gas-phase electron-impact dissociative ionization Al(O2CH)3 + e⁻ → O2CH⁺ (rearranged) + Al(O2CH)2 + 2e⁻ | PBE0-D3(BJ)//ωB97X-D3(BJ) (remark: not checked against measurements) | thermochemical threshold energy at 0 K: 13.36 eV
the gas-phase dissociative ionization e⁻ + AlCl2(OMe) → AlCl(OMe) + Cl⁺ + 2 e⁻ | PBE0-D3(BJ)//ωB97X-D3(BJ) (remark: not checked against measurements) | thermochemical threshold energy at 0 K: 17.86 eV
gas-phase dissociative electron attachment e⁻ + TaCl4(NMe2) → TaCl3(NMe2)⁻ + Cl | r²SCAN-D4//ωB97X-D3(BJ) (remark: not checked against measurements; a ground state's spin is unsure) | thermochemical threshold energy at 0 K: 2.90 eV
gas-phase reaction e + ReO3(OH) → ReO2(OH) + O⁺ + 2e | B2GP-PLYP-D3(BJ)//ωB97X-D3(BJ) (remark: not checked against measurements) | thermochemical threshold energy at 0 K: 19.73 eV
the gas-phase dissociative ionization e⁻ + Ta(NtBu)F2 → Ta(NtBu)F + F⁺ + 2 e⁻ | ωB97M-V//ωB97X-D3(BJ) (remark: not checked against measurements; spin-contaminated) | thermochemical threshold energy at 0 K: 24.00 eV
gas-phase dissociative ionization e⁻ + GeCl2(OMe) → GeCl2 + OCH3⁺ (rearranged) + 2 e⁻ | r²SCAN-D4//ωB97X-D3(BJ) (remark: not checked against measurements) | thermochemical threshold energy at 0 K: 9.14 eV
gas-phase DEA reaction SnCl2(OH)2 + e⁻ → SnCl(OH)2⁻ + Cl | ωB97M-V//ωB97X-D3(BJ) (remark: not checked against measurements) | thermochemical threshold energy at 0 K: 0.21 eV
gas-phase ion-pair formation e⁻ + InMe3(NHMe2) → InMe2(NHMe2)⁺ + CH3⁻ + e⁻ | B2GP-PLYP-D3(BJ)//ωB97X-D3(BJ) (remark: not checked against measurements) | thermochemical threshold energy at 0 K: 7.72 eV
gas-phase dissociative electron attachment e⁻ + InMe(OH2) → InMe⁻ + H2O | B2GP-PLYP-D3(BJ)//ωB97X-D3(BJ) (remark: not checked against measurements) | thermochemical threshold energy at 0 K: 0.12 eV
the gas-phase dissociative electron attachment e⁻ + HfH(NMe2)2 → HfH(NMe2) + NMe2⁻ | PBE0-D3(BJ)//ωB97X-D3(BJ) (remark: not checked against measurements; the spin-orbit correction may lower a closed shell slightly too much) | thermochemical threshold energy at 0 K: 3.61 eV
the gas-phase dissociative ionization e⁻ + Nb(NH2)3 → Nb(NH2)2 + NH2⁺ + 2 e⁻ | CCSD(T)//ωB97X-D3(BJ) (remark: not checked against measurements) | thermochemical threshold energy at 0 K: 15.06 eV
reaction Mo(CO)2(N2)(g) + e⁻ → Mo(CO)(N2)⁻(g) + CO(g) | r²SCAN-D4//ωB97X-D3(BJ) (remark: not checked against measurements; the double hybrid and the other functionals disagree; a ground state's spin is unsure) | thermochemical threshold energy at 0 K: 0.98 eV
the gas-phase dissociative electron attachment e⁻ + BH2(OH) → BH2⁻ + OH | r²SCAN-D4//ωB97X-D3(BJ) (remark: not checked against measurements; a ground state's spin is unsure) | thermochemical threshold energy at 0 K: 5.77 eV
gas-phase dissociative ionization e⁻ + AlF3(NCMe) → AlF2(NCMe)⁺ + F + 2 e⁻, NCMe: acetonitrile | CCSD(T)//ωB97X-D3(BJ) (remark: not checked against measurements) | thermochemical threshold energy at 0 K: 13.04 eV
gas-phase ion-pair formation e⁻ + GeH2(NMe2) → GeH(NMe2)⁺ + H⁻ + e⁻ | PBE0-D3(BJ)//ωB97X-D3(BJ) (remark: not checked against measurements) | thermochemical threshold energy at 0 K: 9.35 eV
gas-phase fragmentation of SiH2(OSiH3) into separated SiH3O⁺ (isomerized) and SiH2⁻ ions by inelastic electron scattering | B2GP-PLYP-D3(BJ)//ωB97X-D3(BJ) (remark: not checked against measurements) | thermochemical threshold energy at 0 K: 9.70 eV
gas-phase ion-pair formation e⁻ + PtHMe3 → PtHMe2⁺ + CH3⁻ + e⁻ | CCSD(T)//ωB97X-D3(BJ) (remark: not checked against measurements) | thermochemical threshold energy at 0 K: 8.67 eV
gas-phase DEA reaction ZrF2Cl2 + e⁻ → ZrFCl2⁻ + F | r²SCAN-D4//ωB97X-D3(BJ) (remark: not checked against measurements; a ground state's spin is unsure) | thermochemical threshold energy at 0 K: 5.54 eV
gas-phase reaction e + AgCl(PH3) → Ag(PH3) + Cl⁺ + 2e | r²SCAN-D4//ωB97X-D3(BJ) (remark: not checked against measurements) | thermochemical threshold energy at 0 K: 17.39 eV
reaction C2H5I(g) + e⁻ → CH2I⁻(g) + CH3(g), parent molecule: iodoethane | r²SCAN-D4//ωB97X-D3(BJ) (remark: not checked against measurements) | thermochemical threshold energy at 0 K: 2.50 eV
the gas-phase dissociative electron attachment e⁻ + CoBr2 → CoBr⁻ + Br | ωB97M-V//ωB97X-D3(BJ) (remark: not checked against measurements; a ground state's spin is unsure) | thermochemical threshold energy at 0 K: 2.07 eV
e + Sn(SH) → Sn+ + SH- + e (ion-pair production, gas phase) | ωB97M-V//ωB97X-D3(BJ) (remark: not checked against measurements) | thermochemical threshold energy at 0 K: 7.74 eV
gas-phase dissociative ionization e⁻ + AlMe(NHtBu) → AlMe⁺ + NHtBu + 2 e⁻ | r²SCAN-D4//ωB97X-D3(BJ) (remark: not checked against measurements) | thermochemical threshold energy at 0 K: 10.40 eV
electron-induced dipolar dissociation (DD) of an isolated Ir(PH3) molecule into [PH3]⁺ and Ir⁻ | B2GP-PLYP-D3(BJ)//ωB97X-D3(BJ) (remark: not checked against measurements) | thermochemical threshold energy at 0 K: 10.51 eV